Calculated properties

r²SCAN molecular dynamics gives one impact of a neutral 25 eV Cl atom on (2×1)-reconstructed silicon (100) surface with one chlorine atom bonded to each dimer atom (incident along the normal, on a line that passes 1.91 Å from Si 1.2 Å below the top and 0.14 Å from Si 2.5 Å below the top, slab at 0 K, depths below the host's highest atom, negative above it) (remark: one trajectory, not a mean) a kinetic energy of the projectile (at 545.4 fs) of 0.09 eV.
HSE06 (relaxed in HSE06) predicts that interstitial H in amorphous Sn-Zn oxide (Sn:Zn = 1:1) (mean over sites) (remark: a learned potential made the glass; not checked against measurements; only 5 of 18 sites gave a value; in r2SCAN it would probably ionise first at most sites; a larger cell would probably lower r2SCAN's barrier at some sites) has a lowest single-hop barrier (charge -1, from H on metal to a hydroxyl) of 0.77 eV.
HSE06 on r²SCAN geometries predicts that a Zn atom (bonded to 4 O; 2.44 Å from the defect) at interstitial H (charge +1; as a hydroxyl; nearest metals Zn at 2.4 Å, Zn at 2.5 Å, Ga at 2.6 Å, Zn at 2.7 Å and Ga at 3.4 Å) in amorphous gallium-zinc oxide (1:2 Ga:Zn) (remark: such values missed their lab check; a learned potential made the glass; includes a lasting rearrangement of the glass) has a quadrupole coupling C_Q of ⁶⁷Zn of -5.1 MHz.
DD-PBE0 on HSE06 geometries predicts that Li replacing Al neighboring Si replacing Al (LiAl–SiAl) in w-AlN (charge 0, spin 1/2, about C1 symmetry, nucleus: Al with 4 N at 1.87 to 1.91 Å, 1.89 Å from the atom with the most spin, the higher in isotropic coupling's size of 2 such) (remark: the isotropic part lacks core polarization) has an isotropic ²⁷Al hyperfine coupling a of -26.4 MHz and an axial ²⁷Al hyperfine coupling b (A∥ = a + 2b) of 1.00 MHz.
HSE06 gives Bi on Al's site in rhombohedral LaAlO3 (space group R-3c) (net spin 1 μB at charge +1 and 0 μB at charge 0) (remark: one charge is never the lowest (negative U); such values missed their lab check) an emission width at 0 K (electron capture at charge +1) of 0.44 eV and an emission width at 0 K (hole capture at charge 0) of 0.48 eV.
r2SCAN predicts that C replacing B neighboring Mg replacing B (CB–MgB) in BN (space group F-43m, no. 216) (charge 0, Cs symmetry, atom: the defect's C, with 4 N as neighbours) has an on-site force constant (stiffest axis, with all other atoms held) of 46.2 eV/Å², an on-site force constant (middle axis, with all other atoms held) of 37.9 eV/Å² and an on-site force constant (softest axis, with all other atoms held) of 36.6 eV/Å².
RPBE on rescaled r²SCAN geometries predicts that a freestanding 2.04-nm-diameter nanowire oriented along the [100] direction of Ir (space group Fm-3m, no. 225) (88 atoms per repeat) (remark: not checked against measurements) has an excess energy over the bulk crystal (0 K) of 0.493 eV/atom and an excess energy per nominal surface area (0 K) of 2.76 J/m².
PBE0-D3(BJ) on r²SCAN+rVV10 geometries predicts that the reaction Ta-N + HCl → Ta-Cl + H-N of one molecule with one Ta-N bond in amorphous Ta3N5 (at one 2 Å bond picked for a low transition state, with the attacked Ta bonded to 5 N, and the leaving N to 3 Ta at angles of 113° and 137° to the bond) (remark: the same calculation in r2SCAN+rVV10 missed its lab check on reaction energies; a learned potential made the glass; other bonds change too; the search is unsure in glasses with a metal; the molecule splits at another bond first; the attacked bond doesn't fully break) has a reaction energy (from the free gas and the empty glass, negative if favourable) of -0.50 eV.
r2SCAN predicts that the recoil ejection of ZnF from the surface of rearranged form of fluorinated wurtzite ZnO(10-10), with F (kick along the outward normal to the group ZnF as a whole with ligands that it shared with its neighbours, which has 3 Zn-F, 1 Zn-O and 1 F-Zn bonds to the surface and whose Zn lies 1.34 Å below the highest atom, 1.34 nm² cell at 0 K) has a mean Bader charge of the F bonded to it (before the kick) of -0.77 e, a mean Bader charge of the O bonded to it (before the kick) of -1.24 e and a mean Bader charge of the Zn bonded to it (before the kick) of 1.41 e.
HSE06 gives Si replacing Hf neighboring the O vacancy (SiHf–VO) in m-HfO₂ (on the O site with 3 Hf neighbours at a mean 2.08 Å, net spin 0 μB at charge +2 and 1 μB at charge +1) (remark: one charge is never the lowest (negative U)) a transition level above valence band (+2/+1) of 4.28 eV and a transition level below conduction band (+2/+1) of 1.44 eV.
optB88-vdW//rev-vdW-DF2 predicts that CpH on the Al-terminated Ni₂Al₃(10-11) slab (remark: the same calculation in rev-vdW-DF2 missed its lab check on binding energies) has a harmonic free energy of adsorption at 10 Pa (200 °C) of -0.65 eV, a harmonic free energy of adsorption at 10 Pa (300 °C) of -0.37 eV and a harmonic free energy of adsorption at 10 Pa (400 °C) of -0.10 eV.
RPBE//rev-vdW-DF2 gives MoO2(acac)2 adsorbed on Mo(110) precovered with 4.6 H per nm² (1.75 nm² cell, acac: acetylacetonate) (remark: the same calculation in rev-vdW-DF2 missed its lab check on clean surfaces; an adsorbed state may be short-lived) a change in adsorption energy from the clean surface (positive if weaker) of 0.13 eV.
binary-encounter-Bethe (BEB) theory on G0W0 levels//ωB97X-D3(BJ) gives gaseous NEtMe2 (name: ethyldimethylamine) (remark: not checked against measurements) an electron-impact ionization rate coefficient (Maxwellian electrons, kT = 2 eV) of 3.5e-16 m³/s, an electron-impact ionization rate coefficient (Maxwellian electrons, kT = 3 eV) of 2.7e-15 m³/s, an electron-impact ionization rate coefficient (Maxwellian electrons, kT = 5 eV) of 1.8e-14 m³/s and an electron-impact ionization rate coefficient (Maxwellian electrons, kT = 10 eV) of 9.7e-14 m³/s.
DLPNO-CCSD(T)/CBS//B3LYP-D4 plus ωB97M-V/SMD solvation with no outer waters and a literature proton hydration energy gives the acid dissociation [As(C₂H₃O₂)(OH)₂] ⇌ [AsO(C₂H₃O₂)(OH)]⁻ + H⁺ in water (ligand, in any protonation state: acetate) (remark: the same calculation in ωB97M-V/SMD missed its lab check; the method's mean absolute error on like measurements is 4.4 log units) a pKa at 25 °C of 11.1.
r²SCAN+rVV10 predicts that the reaction Ti(OiPr)4 → Ti(OiPr)3* + OiPr* (dissociative adsorption) on unpassivated TiN(100) surface (1.16 nm² cell) (remark: not checked against measurements) has an adsorption energy before reaction (negative if bound) of -4.51 eV.
HSE06 predicts that Ni on Mg's site in MgO (space group Fm-3m) (in its lowest form at each charge) (remark: not checked against measurements) has a relaxation volume (charge -1, Fermi level at the valence band top) of 4.2 Å³ and a relaxation volume (charge -1, Fermi level at the conduction band bottom) of -6.2 Å³.
r²SCAN + defect scattering theory predicts that a N interstitial neighboring the Sc vacancy (Nᵢ–V_{Sc}) in Al₂Sc (space group Fd-3m, no. 227) (in a hole beside the vacant site) (remark: not checked against measurements) has a residual resistivity in the dilute limit of 45.6 μΩ cm per at.%.
HSE06 on r²SCAN geometries predicts that an H atom (neighbours Zn at 1.75 Å (which has 4 O), In at 2.06 Å (5 O), In at 2.13 Å (5 O), In at 2.30 Å (4 O); nearest O at 2.41 and 2.47 Å) at an O vacancy with one H 3.4 Å away (charge -1; as H on metal; the missing O was bonded to 3 In and 1 Zn; the metals nearest to the vacant site are In at 1.7 Å, In at 2.0 Å, In at 2.4 Å, In at 2.5 Å and Zn at 3.7 Å) in amorphous In-Zn oxide (In:Zn = 5:1) (remark: such values missed their lab check, which had only other elements; a learned potential made the glass; the structure isn't a minimum in HSE06; it may ionize in a larger cell; metals trap two of the electrons, and in HSE06 such forms are almost never as stable as charge +1) has a quadrupole coupling C_Q of ²H of 0.022 MHz and a field-gradient asymmetry η of 0.77.
r2SCAN predicts that interstitial H in non-crystalline In-W oxide of metal ratio In:W = 5:1 (mean over O sites bonded to 2 In) (remark: a learned potential made the glass; not checked against measurements) has an energy relative to the average O site (charge +1) of 0.04 eV.
transition-state theory on HSE06-D3(BJ)//r²SCAN+rVV10 gives the etch step SOCl2(g) → 2 Cl (each on 1 W) + SO (on 1 O) (SOCl2 breaking its S-Cl bond) on adsorbate-free m-WO₃(001) (1.08 nm² cell) (remark: not checked against measurements) a log10 of the rate of crossing the barrier in s⁻¹ (from the gas at 1 Torr, per free site, 25 °C) of -5.3, a log10 of the rate of crossing the barrier in s⁻¹ (from the gas at 1 Torr, per free site, 250 °C) of -3.0, a log10 of the rate of crossing the barrier in s⁻¹ (from the gas at 1 Torr, per free site, 600 °C) of -1.6, a log10 of the rate constant of crossing the barrier in s⁻¹ (from the adsorbed state, 25 °C) of -3.7, a log10 of the rate constant of crossing the barrier in s⁻¹ (from the adsorbed state, 250 °C) of 3.0 and a log10 of the rate constant of crossing the barrier in s⁻¹ (from the adsorbed state, 600 °C) of 6.5.
HSE06 on r²SCAN+rVV10 geometries gives polar orthorhombic (Pca21) Hf0.5Zr0.5O2 with Ba on 6.25% of the cation sites and W on 6.25% of the cation sites (stress-free, one quasi-random Hf14Zr14Ba2W2O64 cell) (remark: not checked against measurements) a computed band gap (counting any defect levels) of 3.88 eV.
ωB97M-V//ωB97X-D3(BJ) predicts that the gas-phase dissociation LaCl3(NMe3)⁻ → LaCl2(NMe3)⁻ + Cl (remark: not checked against measurements; a ground state's spin is unsure) has a dissociation energy at 0 K of 5.60 eV.
HSE06-D3(BJ)//r²SCAN+rVV10 gives the reaction H2O(g) → OH* + H* (dissociative adsorption; OH goes to the In atom and H to the P atom) at two bonded surface atoms (bare In and bare P) on pristine InP(110) (1.47 nm² cell) (remark: not checked against measurements) an adsorption energy before reaction (negative if bound) of -0.92 eV, a reaction energy (from the separated reactants to the product) of 0.62 eV and a reaction energy (from the separated reactants to the product, at the best site found) of -0.39 eV.
RPBE predicts that diffusion of the interstitial N along the Σ11 (113)[1-10] symmetric tilt grain boundary in fluorite NiSi2 (remark: not checked against measurements; some host atoms leave their sites in the lowest form) has a segregation energy from the same defect in bulk NiSi2 (negative if bound) of -1.65 eV.
LAK on r²SCAN geometries predicts that a Ga atom (bonded to 4 O; 1.94 Å from the defect) at an O vacancy (charge +2; the missing O was bonded to 1 In and 2 Ga; nearest metals Ga at 1.9 Å, Ga at 2.1 Å, In at 2.4 Å, In at 3.4 Å and In at 3.6 Å) in amorphous indium-gallium oxide (1:1 In:Ga) (remark: such values missed their lab check; a learned potential made the glass) has a quadrupole coupling C_Q of ⁷¹Ga of 16.1 MHz.
HSE06-D3(BJ)//r²SCAN+rVV10 predicts that the ligand transfer F* + TiCl4 → Cl* + TiFCl3, which hands Cl to a top Zr atom (originally bonded to 5 F and 3 O; already with 2 Cl in place of as many F) on F-covered monoclinic ZrO₂(-111), 18.0 F atoms/nm² (1.33 nm² cell) (remark: r2SCAN+rVV10 missed its lab check on barriers; a lower path may exist; other bonds change too; the products lie above the transition state; the saddle covers only part of the step; the starting surface has a lower form; the surface is metastable, as it has a lower form) has a transition-state energy (relative to the separated reactants) of -0.51 eV.
harmonic transition-state theory on rev-vdW-DF2 predicts that the reaction CHNC(CH3)NC* → CH3C(N)NC* + CH* on Al/Ru-terminated RuAl(110) (remark: this method missed its lab check on barriers) has a log10 of the forward rate constant in s⁻¹ (200 °C) of 1.7, a log10 of the forward rate constant in s⁻¹ (300 °C) of 3.8, a log10 of the forward rate constant in s⁻¹ (400 °C) of 5.2 and a log10 of the backward rate constant in s⁻¹ (300 °C, per site at unit coverages) of 0.3.
r2SCAN gives Ni-site W in amorphous Ni₅₀Zr₅₀ (mean over sites) (remark: a learned potential made the glass) a Bader charge of W of -1.68 e, a Bader volume of W of 25.4 Å³, a magnetic moment of W of 0 μB and a distance from W to its nearest atom of 2.50 Å.
LC-ωPBE-D3(BJ)/SMD//B3LYP-D4 with no outer waters predicts that the aqueous conversion of [WO₄]²⁻ to [WO₂(C₇H₄O₃)(OH)₂]²⁻ by uptake of one neutral C₇H₆O₃ molecule (ligand, in any protonation state: salicylate) (remark: not checked against measurements, and ωB97M-V/SMD's mean absolute error on binding constants is 9.3 log units) has a log10 of the equilibrium constant at 25 °C of 4.6.
rev-vdW-DF2 gives the band of the antisymmetric C-H stretch of CH2 bonded to C and S (mixed with the antisymmetric C-H stretch of CH3 bonded to C; one mode per cell) at the reacting site after the step EtSH → SEt* + H* (EtSH dissociates at a bond to H) on bare W(110) surface (1.1 nm² cell) (remark: the product may have lower forms) a mean length of the stretching bonds of 1.101 Å.
r2SCAN predicts that the substitutional Zn-F pair (both on Cu sites) in Cu (space group Fm-3m, no. 225) (108-site supercell, 4.33 Å apart, on lattice sites 4.37 Å apart, sharing 1 host neighbour) has a shortest F-Cu distance of 2.23 Å and a displacement of F off the lattice site of 0.42 Å.
HSE06 ΔSCF on r²SCAN geometries predicts that a Ga atom (neighbours O at 1.85, 1.86 and 1.91 Å; H at 1.54 Å; nearest metal Zn at 3.04 Å; 1.54 Å from the defect) at interstitial H (charge -1; as H on metal; nearest metals Ga at 1.5 Å, Zn at 2.2 Å, Ga at 2.7 Å, Ga at 3.2 Å and Zn at 3.7 Å) in amorphous gallium-zinc oxide (2:1 Ga:Zn) (remark: not checked against measurements; a learned potential made the glass; usually not the lowest form at this charge; without the cell's charged background, about 0.2 eV higher per unit of positive charge) has a core-level Ga 2p binding-energy shift (relative to its element's mean in the defect-free film) of 0.22 eV.